Calculated properties

Within ωB97M-V/C-PCM//B3LYP-D4 with no outer waters, the reaction of [Si(C3H2O4)(OH)3]⁻ with C3H4O4 in water to give [Si(C3H2O4)2(OH)(H2O)]⁻ and H2O (ligand, in any protonation state: malonate) (remark: not checked against measurements, and ωB97M-V/SMD's mean absolute error on binding constants is 8.1 log units) is found to have a decadic logarithm of Keq at 25 °C of -0.7.